Simulation summary

We ran r2SCAN on YIrSb (Pnma) and found that its absorption of a small sphere in water (400 to 700 nm) is 15 μm²/μm³ and its absorption of a small sphere in water (700 to 1350 nm) is 7.7 μm²/μm³.